First-principles data

hcp Ru(11-20) with 3.8 nm⁻² of O, randomly deposited and then annealed, mean of 2 samples, 80 Å² surface cell | DFT-r2SCAN | d(Ru–O), mean over bonds between added atoms and substrate: 1.88 Å
HCl + Ge(OH)(GeH3)3 → H2O + GeCl(GeH3)3 (in water), undissociated molecules at 1 mol/L in pure water, no explicit solvent | LC-ωPBE-D3(BJ)/SMD//B3LYP-D4 (remark: checked against only a few measurements) | reaction Gibbs energy Δ_rG at 25 °C: -59.4 kJ mol⁻¹
amorphous phase of In-Ga-Zn-O with 1:1:2 cation stoichiometry, Ga atom (neighbours O at 1.85, 1.85 and 1.86 Å; nearest metal Ga at 3.10 Å; 1.73 Å from the defect) with the most spin in its sphere at an O vacancy (charge +1; the missing O was bonded to 1 In, 1 Ga and 2 Zn; nearest metals Ga at 1.7 Å, Zn at 2.2 Å, In at 2.4 Å, Zn at 2.9 Å and Ga at 3.2 Å) | HSE06 on r²SCAN geometries (remark: a learned potential made the glass; this form is never the stable one in HSE06) | s contribution to the local spin moment in the PAW sphere: 0.085 electrons | p-orbital spin population in the atom's PAW sphere: 0.105 electrons | d-orbital spin population in the atom's PAW sphere: 0.009 electrons
amorphous SiO2 capped with amorphous Hf0.5Zr0.5O2, Si atom (bonded to 4 O at 1.63 to 1.65 Å; 0.2 Å into the amorphous Hf0.5Zr0.5O2 from the interface) in a stack | r²SCAN ΔSCF on HSE06 geometries (remark: atoms' shifts narrowly missed their lab check; one small model of the interface; the frozen core made Si's shifts 12% too large in test molecules; includes this model's interface dipole) | E_B − ⟨E_B⟩ for Si 2p (average taken inside the amorphous SiO2): -0.29 eV
HF/GaN(10-10)-(OH,H) with one OH on every top Ga and one H on every top N, coverage 1.01 per nm², intact | r²SCAN+rVV10 | surface deformation energy: 0.32 eV | E_def(adsorbate): 0.36 eV | interaction term of the adsorption energy, with adsorbate and surface in their deformed geometries: -1.54 eV | nonlocal vdW term of the adsorption energy: -0.09 eV | ΔZPVE upon adsorption: 0.05 eV | harmonic wavenumber of the highest-frequency adsorbate mode: 1894 cm^-1
amorphous Al2O3 with 7.2 OH per nm², O atom (bonded to 2 H, and to Al of the surface; donating an H bond to O) of intact adsorbed H2O, coverage 0.90 per nm² | r²SCAN+rVV10 (remark: one small patch, and a learned potential made the glass; the surface is metastable, as it has a lower form) | smallest bond length d(O–H): 0.97 Å | longest O–H bond length: 1.00 Å | oxygen–aluminum bond distance to the surface: 2.18 Å | H···O distance as donor D in D–H···O: 1.67 Å | vertical offset Δz from the highest non-H atom of the pre-adsorption surface: -1.5 Å
Al(C2H5)3Cl(a) → Al(C2H5)2Cl(a) + C2H5(a), RhAl(110), Al/Rh termination | rev-vdW-DF2 (remark: this method missed its lab check) | activation barrier relative to the adsorbed reactant: 0.18 eV
hydrogen-passivated Si(100)-2×1 surface with a single H on every dimer atom, O atom (in CH3O2; bonded to H and C) of reacted HCOOH (turned into CH3O2 (with H from the slab, on Si)), coverage 0.85 per nm² | HSE06 ΔSCF on r²SCAN+rVV10 geometries (remark: other products may be lower) | E_B(O 1s) (adsorbate-free surface E_vac = 0, calibrated to one experimental line): 537.59 eV
Al at the bcc Mo Σ3(110) twist grain boundary, one solute atom per 0.84 nm² | DFT-PBEsol (remark: only its sign in r2SCAN was checked against measurements) | Rice-Wang strengthening energy per solute atom (positive = strengthening, negative = embrittling), solute in its most stable site on either fracture surface: -0.84 eV
low-density non-crystalline InGaZnO4 (mass density 5.24 g/cm³), Ga atom (bonded to 4 O at 1.83 to 1.88 Å), defect-free, quenched sample 8 | r²SCAN with semicore states (remark: such values missed their lab check; a learned potential made the glass) | gallium-71 quadrupolar coupling C_Q: 13.9 MHz
HfZrO4 (space group Pc), W on Hf's site, net spin 1 μB at charge -5 and 0 μB at charge -6 | DFT-r2SCAN (remark: one charge is never the lowest (negative U); the same atoms are lower as another defect; an unsure charge correction; one charge would lose its carrier to a band; the carrier changes its orbital on the way; from an extrapolated curve; such barriers missed their lab check, and real ones can be far lower) | Marcus barrier for electron capture in charge state -5: 0.42 eV
electron-impact ion-pair formation of Ta⁺ and Br⁻ from gas-phase TaBr | ωB97M-V//ωB97X-D3(BJ) (remark: not checked against measurements; includes a large, rough spin-orbit shift; a ground state's spin is unsure; an atom's spin-orbit lowering may be too small) | thermochemical threshold at 0 K: 7.97 eV
stack of α-In2Se3-type In2S3 (fourfold side down), α-In2Se3-type In2S3 (fourfold side up) and α-In2Se3-type In2S3 (fourfold side down) (bottom to top) in AbBcA BcAaB AbBcA stacking, sites lettered from the bottom, anions in capitals | rev-vdW-DF2 (remark: not checked against measurements) | interlayer spacing between layers 1 and 2 from the bottom (nearest atomic planes): 2.832 Å | interlayer spacing between layers 2 and 3 from the bottom (nearest atomic planes): 3.005 Å
I-atom loss on electron ionization of gaseous MgI2 (products: MgI⁺ + I + 2 e⁻) | r²SCAN-D4//ωB97X-D3(BJ) (remark: not checked against measurements) | thermochemical threshold at 0 K: 10.86 eV
amorphous InGaO_x (In/Ga = 1/1), Ga atom (bonded to 5 O at 1.89 to 2.12 Å), defect-free, quenched sample 2 | r²SCAN with semicore states (remark: such values missed their lab check; a learned potential made the glass) | gallium-71 quadrupolar coupling C_Q: -16.0 MHz
near-interfacial Si DB (three back bonds to C) with added H in a stack of SiO2 on (11-20)-face 4H-SiC, 0.8 Å into the 4H-SiC from interface 1 | DFT-r2SCAN (remark: one site in one model; a lower structure may be missing; the same calculation in HSE06 missed its lab check) | reaction energy ΔE for passivation with H2 molecules as the atom reservoir (ΔE < 0 if exothermic, E_F at midgap in 4H-SiC): -1.57 eV
TaCl5 adsorbed on a bare NiSi(010) slab, Pnma convention with the shortest lattice constant along b, coverage 0.89 per nm², intact | r²SCAN+rVV10 (remark: the thin slab distorts; the surface is metastable, as it has a lower form; at best metastable, as a reacted form is lower in r2SCAN+rVV10) | surface deformation energy: 0.49 eV | E_def(adsorbate): 2.37 eV | interaction term of the adsorption energy, with adsorbate and surface in their deformed geometries: -5.19 eV | nonlocal vdW term of the adsorption energy: -0.69 eV | ΔZPVE upon adsorption: 0.02 eV | harmonic wavenumber of the highest-frequency adsorbate mode: 411 cm^-1
2H-AlN, Au_Al center, charge +1, 3 unpaired electrons, no free-carrier scattering, 1e20 defects/cm³, averaged over directions | PBEsol (partly with r²SCAN force constants) + T-matrix and Boltzmann transport (remark: the same calculation in r2SCAN missed its lab check on dopants that give free carriers; the defect's scattering is probably a little low; leaves out scattering by the defect's spin or reorientation; from a small supercell, whose images affect the defect strongly) | lattice thermal conductivity at 300 K with defect scattering from force-constant changes only: 160 W/mK
gaseous Mg(OH)2, name: dihydroxomagnesium | ωB97M-V without VV10//ωB97X-D3(BJ) | permanent electric dipole moment: 0.18 D
bare MgO(100) surface, ligand transfer O* + NbF5 → O-NbF4* + F*, which hands F to a top Mg atom (originally bonded to 5 O), 1.41 nm² cell | RPBE//r²SCAN+rVV10 (remark: not checked against measurements; a higher saddle may lie on the way; a lower path may exist; the saddle may be that of another motion) | activation barrier relative to the adsorbed state: 2.21 eV | transition state energy with respect to the separated reactants: 0.67 eV | transition-state energy relative to the final state, E_TS − E_FS: 0.09 eV
amorphous InGaO_x (In/Ga = 1/5), O atom (bonded to 2 In and 2 Ga; to 1 In and 2 Ga without the defect; 2.42 Å from the defect) at interstitial H (charge -1; as H on metal; nearest metals Ga at 1.7 Å, Ga at 1.8 Å, Ga at 2.3 Å, Ga at 2.8 Å and In at 3.3 Å) | LAK on r²SCAN geometries (remark: such values missed their lab check; a learned potential made the glass; usually not the lowest form at this charge) | C_Q(¹⁷O): 2.99 MHz
tetragonal (P42/nmc) HfO2 co-doped with 3.12 at.% Sc and 3.12 at.% Ta (cation basis), stress-free, one quasi-random Hf30ScTaO64 cell | DFT (LDA) (remark: not checked against measurements) | theoretical bandgap (counting any defect levels): 3.89 eV
gas-phase negative ion formation via e⁻ + BOF2 → BOF⁻ + F | ωB97M-V//ωB97X-D3(BJ) (remark: not checked against measurements) | thermochemical threshold at 0 K: 3.24 eV
otherwise H-terminated Si(001)-(2×1), reaction Si2H6(g) → Si2H5* + H* (dissociative adsorption) at the two atoms of one dimer (bare Ge and bare Ge), 2.36 nm² cell | r²SCAN+rVV10 (remark: not checked against measurements) | precursor-state adsorption energy before reaction (negative = bound): -0.43 eV | E(product) − E(separated reactants): -1.90 eV